According to DFT (r2SCAN), SrBe2N2 (I4/mcm) has an incompressibility of 113 GPa.
At the DFT (r2SCAN) level, palladium selenate (No. 15) shows an incompressibility of 22 GPa.
At the DFT (r2SCAN) level, NdTeF (No. 129) shows an incompressibility of 76 GPa.
At the r2SCAN+rVV10 level, olivine-type CaMgGeO4 shows an incompressibility of 108 GPa.
According to r2SCAN+rVV10, La2InTe (No. 123) has an incompressibility of 55 GPa.
According to DFT (r2SCAN), LaNbSi3 (No. 107) has an incompressibility of 90 GPa.
According to DFT (r2SCAN), Fe3Ni (No. 225) has an incompressibility of 187 GPa.
According to DFT (r2SCAN), Zr4Se (No. 13) has an incompressibility of 95 GPa.
According to DFT (r2SCAN), hexagonal YPdAl has an incompressibility of 100 GPa.
According to DFT (r2SCAN), Cu2ZnSiSeS3 (Cm) has an incompressibility of 84 GPa.
At the DFT (r2SCAN) level, Y4HfN5 (C2/m) shows an incompressibility of 187 GPa.
According to r2SCAN+rVV10, YBiO3 (No. 161) has an incompressibility of 71 GPa.
At the DFT (r2SCAN) level, NaPt4Ge2 (P42/mnm) shows an incompressibility of 161 GPa.
At the DFT (r2SCAN) level, NbRhSb (No. 62) shows an incompressibility of 180 GPa.
According to r2SCAN+rVV10, RbNbCl6 (No. 15) has an incompressibility of 16 GPa.
At the DFT (r2SCAN) level, wulfenite (PbMoO4) (I41/a) shows an incompressibility of 76 GPa. Experimentally, it has a bulk modulus of 64 GPa (scheelite type, 298 K, K' fixed at 4).